compound, system, method, remark, theoretical Eg (counting any defect levels) [eV]
wurtzite AlN co-doped with Ca (16.7% of cation sites) and Sn (16.7% of cation sites), "no applied stress, one SQS realization with cell contents Al32Ca8Sn8N48", HSE06 on r²SCAN+rVV10 geometries, this method missed its lab check, 2.17
"monoclinic Hf0.75Zr0.25O2, space group P21/c, doped with gadolinium (12.5% of cation sites) and containing 3.12% compensating oxygen vacancies", "no applied stress, one SQS realization with cell contents Hf21Zr7Gd4O62", DFT-PBEsol, not checked against measurements; 4f levels left out, 3.61